* amorphous In-Zn oxide (In:Zn = 1:1), O atom (bonded to 3 In; 3.79 Å from the defect) at an O vacancy holding two H (charge +2; as one H on metal and a hydroxyl; the missing O was bonded to 2 In and 1 Zn; nearest metals Zn at 1.9 Å, In at 2.0 Å, In at 2.3 Å, In at 3.2 Å and In at 3.4 Å): HSE06 on r2SCAN geometries (remark: such values missed their lab check; a learned potential made the glass) oxygen-17 quadrupolar coupling C_Q 5.67 MHz
* CrB-type zirconium monosilicide, J ⟂ [100] within the (001) surface plane, single crystal, Fuchs-Sondheimer-type diffuse surfaces with p = 0: r2SCAN + a Boltzmann size-effect model (remark: not checked against measurements; its bulk resistivity comes from a calculation that missed its lab check) electrical resistivity at T = 295 K for a square cross-section interconnect line with 5 nm width 46.3 μΩ cm, electrical resistivity at T = 295 K for a square cross-section interconnect line with 10 nm width 30.7 μΩ cm, electrical resistivity at T = 295 K for a square cross-section interconnect line with 20 nm width 22.5 μΩ cm
* amorphous Si2N2O (1.7 NH2/nm², 3.4 OH/nm², 3.4 NH/nm²), reaction O-H* + MoCl5 → O-MoCl4* + HCl at a full inhibitor layer of (dimethylamino)trimethylsilane (bound by SiMe3(NMe2) + H* → SiC3H9* + C2H7N; 2.5 per nm²), less one molecule per cell,, 1.18 nm² periodic slab model: r2SCAN+rVV10 (remark: not checked against measurements; its edge-sharing tetrahedra may be unusually reactive; one patch of a glass that a learned potential made; the slab has a lower form) adsorbed-product state energy with respect to the isolated reactants -1.39 eV, overall energy change of reaction from isolated reactants to isolated products -0.97 eV
* gas-phase addition MoO2(acac)2 + HCl → MoO(acac)2(OH)Cl, acac: acetylacetonate: ωB97X-D3(BJ) r_H–Cl (broken bond, product geometry) 3.81 Å, Mayer bond order of the broken H-Cl bond in the product 0.00, distance between the newly bonded Mo and Cl atoms in the product 2.31 Å, MBO of the newly formed Mo–Cl bond in the product 1.04, distance between the newly bonded H and O atoms in the product 1.02 Å, MBO of the newly formed H–O bond in the product 0.83
* acetylacetonate adsorbed on Mo(111), 1.55 nm² cell, acac: acetylacetonate: optB88-vdW//rev-vdW-DF2 (remark: not checked against measurements; a forced packing, past saturation) mean energy of formation per adspecies at a surface density of 4.5 nm⁻², relative to CH4(g), H2O(g) and H2(g) 3.56 eV
* MeOH adsorbed on fluorinated monoclinic ZrO2(-111), with 18.0 F per nm², coverage 0.75 per nm², intact: RPBE-D3//r2SCAN+rVV10 (remark: not checked against measurements; the surface is metastable, as it has a lower form; a bond of the surface opens) adsorption energy (negative if bound) -0.88 eV
* amorphous phase of In-Ga-Zn-O with 3:1:2 cation stoichiometry, O atom (of a hydroxyl; neighbours In at 2.21 Å (which has 6 O), In at 2.21 Å (5 O), In at 2.21 Å (6 O); H at 0.999 Å; 1.0 Å from the defect) at interstitial H (charge +1; as a hydroxyl; nearest metals Ga at 2.4 Å, In at 2.6 Å, In at 2.6 Å, Zn at 2.7 Å and In at 2.8 Å): r2SCAN with half a core hole (remark: such values missed their lab check; a learned potential made the glass) ΔE_onset (O K-edge XAS, relative to the same atom without the defect) 2.20 eV, O K-edge XAS centroid shift vs. the same atom in the defect-free structure 1.67 eV
* gas-phase ion-pair formation e⁻ + AsH2(NHtBu) → AsH(NHtBu)⁺ + H⁻ + e⁻: ωB97M-V//ωB97X-D3(BJ) (remark: not checked against measurements) thermodynamic threshold energy at 0 K 8.79 eV
* H_i in a-In-Ga-Zn-O (In:Ga:Zn = 3:2:1), structure 6, 174 atoms per cell: HSE06 (relaxed in HSE06) (remark: a learned potential made the glass; not checked against measurements; the RPA puts such levels lower in energy) charge transition level ε(+1/-1) below the CBM using the lowest-energy site of each charge state (-1 state restricted to the hydride) -0.93 eV, (+1/-1) charge transition level below the conduction band minimum, between the most stable site of each charge state -0.60 eV
* gaseous SiHCl3⁺, doublet, cation of: trichlorosilane (TCS): ωB97X-D3(BJ) Hirshfeld charge of the silicon atom 0.48 e, Hirshfeld charge of the hydrogen atom 0.01 e, lowest Cl Hirshfeld atomic charge 0.06 e, maximum Hirshfeld atomic charge q_max(Cl) 0.22 e, Hirshfeld spin population on the Si atom 0.01, Hirshfeld spin population on the H atom 0.00
* wurtzite GaN with La on 33.3% of the cation sites, (0001) film at -2% biaxial strain, one quasi-random Ga32La16N48 cell: PBEsol (remark: not checked against measurements) cell length a 3.362 Å, unit-cell parameter c 5.609 Å
* ionizing electron–SnCl3(O2CH) collision in the gas phase that yields the SnCl3 cation, a neutral O2CH fragment and 2 free electrons: r2SCAN-D4//ωB97X-D3(BJ) (remark: not checked against measurements) thermodynamic threshold energy at 0 K 12.06 eV
* the aqueous cleavage of the Zn-O bond of Zn(OH)(H2O)2-OIn(OH)2(H2O) (a cluster model of an oxide of In, Ga, Zn or Sn, such as IGZO or ITO) by HCl, 3 further explicit waters, etchant at 1 mol/L, its parts already together, a path on which the metal first binds the new group: ωB97M-V/SMD//B3LYP-D4 (remark: this method missed its lab check; the metal has fewer neighbors than in many solids, so may react far more easily than its film; the metal may hold too few waters; ωB97M-V's barriers on metals are below measured ones; forms with a further bridge, which can be much lower, were left out) gas-phase electronic term ΔE‡_gas of the Gibbs energy of activation at 25 °C 15.0 kJ/mol, ΔΔG‡_solv (continuum model, 25 °C) 15.0 kJ/mol, zero-point correction to the Gibbs free energy barrier at 25 °C -3.1 kJ/mol, finite-temperature enthalpy correction to the Gibbs free energy barrier (without ZPVE) at 25 °C -1.2 kJ/mol, entropy term (-TΔS) of the free energy barrier at 25 °C 2.1 kJ/mol
* polar orthorhombic (Pca21) ZrO2 with Ba on 3.12% of the cation sites and compensating vacancies on 1.56% of the O sites, (001) film at +2% biaxial strain, one quasi-random Zr31BaO63 cell, single domain, axis 1 the long one and 3 along the polarization as counted from fluorite: r2SCAN+rVV10 (remark: not checked against measurements) piezoelectric tensor element e33 -2.18 C/m², piezoelectric tensor element e31 -3.03 C/m², piezoelectric tensor element e32 -2.41 C/m², piezoelectric tensor element e15 -0.59 C/m², piezoelectric tensor element e24 0.47 C/m²
* ordinary oxygen site in the vicinity of the interface of amorphous Al2O3 on amorphous In3GaZn2O8, 4.2 Å into the amorphous In3GaZn2O8 from interface 2, total charge +1, reaction: O-H → H on another O, sought towards the channel's middle: r²SCAN (remark: one path at one site in one model; the products have a lower arrangement; only H's modes are counted; not checked against measurements) zero-point vibrational energy (ZPVE) correction to the forward barrier height, with H -0.133 eV, zero-point energy correction to the forward activation energy, with deuterium -0.094 eV, ΔZPE of the reverse barrier with hydrogen -0.138 eV, zero-point shift of the backward barrier, ²H -0.097 eV, zero-point vibrational energy (ZPVE) correction to the energy of reaction, with H 0.005 eV, reaction-energy shift from zero-point motion for ²H 0.004 eV
* wurtzite AlN (P63mc), Si on Al's site, net spin 1 μB at charge 0 and 0 μB at charge -1: HSE06 (remark: one charge is never the lowest (negative U); such values missed their lab check) reorganisation energy λ for q = 0, starting at the q = -1 equilibrium geometry 1.87 eV, Huang–Rhys S of the final charge state 0 after a vertical transition at the geometry of charge state -1 33, ħω_eff, charge state q = 0, along the 0/-1 configuration coordinate 54 meV, ħω_eff, charge state q = -1, along the 0/-1 configuration coordinate 48 meV, luminescence band width at 0 K for capture of a hole by the defect with charge -1 0.69 eV